DFT results

3R-MoS2 (R3m, no. 160), substitutional Cl on the S site, Wyckoff 3a site, 3-fold coordinated by Mo, mean neighbour distance 2.40 Å / DD-RSH-CAM (remark: a charge may not be stable; this method missed its lab check) / lowest value of q among the stable charge states -1 e